Simulation summary

WC-type niobium(III) nitride (P-6m2) | DFT (PBEsol) | theoretical density: 8.341 g/cm³ | mean nearest-neighbor separation: 2.215 Å | lattice constant a: 2.934 Å | lattice parameter c: 2.855 Å | closest interatomic contact involving niobium: 2.215 Å; vs measured: a = 2.95 Å (WC type, Nb-rich limit of homogeneity range); NbN (fcc, Fm-3m): density 8.41 g/cm³ (from lattice parameter)
K2ScBO4 (F-43m) | r2SCAN meta-GGA | theoretical density: 2.722 g/cm³ | mean nearest-neighbor separation: 1.976 Å | lattice constant a: 7.846 Å | average Sc-site bond length (4 nearest neighbors): 1.925 Å
Pd3Al (Pm-3m) | DFT (PBEsol) | theoretical density: 10.08 g/cm³ | mean nearest-neighbor separation: 2.722 Å | lattice constant a: 3.849 Å | average Pd-site bond length (12 nearest neighbors): 2.722 Å
HfMoVC2 (R3m) | DFT (PBEsol) | theoretical density: 9.827 g/cm³ | mean nearest-neighbor separation: 2.114 Å | lattice constant a: 3.089 Å | lattice parameter c: 21.44 Å | average Mo-site bond length (3 nearest neighbors): 2.062 Å
ScB3N4 (P3m1) | DFT (PBEsol) | theoretical density: 3.660 g/cm³ | mean nearest-neighbor separation: 1.619 Å | lattice constant a: 2.717 Å | lattice parameter c: 9.469 Å | average B-site bond length (4 nearest neighbors): 1.627 Å
BaAl4 (I4/mmm) | DFT (PBEsol) | theoretical density: 3.533 g/cm³ | mean nearest-neighbor separation: 2.841 Å | lattice constant a: 4.528 Å | lattice parameter c: 11.25 Å | average Ba-site bond length (16 nearest neighbors): 3.539 Å; vs measured: density 3.54 g/cm³ (X-ray density), a = 4.54, c = 11.16 Å (body-centred tetragonal)
lead zirconate titanate 50/50 (Pb2ZrTiO6) (P4/mmm) | DFT-LDA | theoretical density: 8.364 g/cm³ | mean nearest-neighbor separation: 2.124 Å | lattice constant a: 4.024 Å | lattice parameter c: 7.964 Å | average Zr-site bond length (6 nearest neighbors): 2.039 Å
monocalcium silicate (CaSiO3) (R-3c) | DFT (PBE) | theoretical density: 4.103 g/cm³ | mean nearest-neighbor separation: 1.929 Å | lattice constant a: 5.111 Å | lattice parameter c: 12.47 Å | average Ca-site bond length (6 nearest neighbors): 2.476 Å; vs measured: CaSiO3 (wollastonite, triclinic, P-1): density 2.915 g/cm³
ScSn3Si4 (Pm-3m), +0.75% biaxial strain in the (001) plane | DFT (PBE) | theoretical density: 4.723 g/cm³ | mean nearest-neighbor separation: 2.805 Å | d_min(Sc–first shell): 2.805 Å | distance from Sc to its farthest first-shell neighbor: 2.836 Å | strain perpendicular to the (001) plane: -0.360 %
WNbSe2Te2 (P3m1) | PBE+D3(BJ) | theoretical density: 8.413 g/cm³ | mean nearest-neighbor separation: 2.631 Å | lattice constant a: 3.451 Å | lattice parameter c: 13.20 Å | average Nb-site bond length (6 nearest neighbors): 2.680 Å
NiSi2 (Fm-3m), +2% biaxial strain in the (110) plane | DFT (PBEsol) | theoretical density: 4.769 g/cm³ | mean nearest-neighbor separation: 2.338 Å | d_min(Ni–first shell): 2.338 Å | distance from Ni to its farthest first-shell neighbor: 2.365 Å | strain perpendicular to the (110) plane: -1.764 %; vs measured: unstrained NiSi2 (cubic, Fm-3m): density 4.83 g/cm³ (298 K)
B6N5Sb (Amm2) | PBE+D3(BJ) | theoretical density: 3.407 g/cm³ | mean nearest-neighbor separation: 1.508 Å | lattice constant a: 6.492 Å | unit-cell parameter b: 2.638 Å | lattice parameter c: 14.61 Å | average Sb-site bond length (3 nearest neighbors): 1.970 Å